Task: estimate the DFT-r2SCAN result for Ti4C3O (R-3m).
Answer: a-axis plasma energy 4.3 eV and ħω_p,c 2.5 eV

Task: estimate the DFT-r2SCAN result for Er4YAl15 (R-3m).
Answer: unscreened plasma frequency 4.0 eV, rms Fermi velocity 0.66 ×10⁶ m/s, electron–phonon coupling-weighted log-average phonon energy ħω_log 22 meV, Allen–Dynes root-mean-square phonon frequency ω_2 26 meV, λ⟨ω²⟩ 180 meV² and phonon energy at 50% of the integrated e-ph coupling strength λ 24 meV

Task: estimate the DFT-r2SCAN result for Ti6Si2B (P-62m).
Answer: unscreened plasma frequency 3.0 eV, rms Fermi velocity 0.32 ×10⁶ m/s, spin-summed Fermi-level DOS 0.49 per eV per atom, electron-phonon coupling parameter λ_ep 0.20, transport electron-phonon coupling constant 0.24 and phonon energy at which the cumulative transport electron-phonon coupling reaches half its total 28 meV

Q: What does DFT-r2SCAN give for Mg2Pd (Fd-3m)?
A: The unscreened plasma frequency is 4.4 eV, the rms Fermi velocity is 0.60 ×10⁶ m/s, the spin-summed Fermi-level DOS is 0.37 per eV per atom, the electron-phonon coupling parameter λ_ep is 0.27, the transport electron-phonon coupling constant is 0.28 and the phonon energy at which the cumulative transport electron-phonon coupling reaches half its total is 13 meV.